Computed values

La2NiS4 in Fmmm
functional: MN15-L
net magnetization: 0.00 μB/atom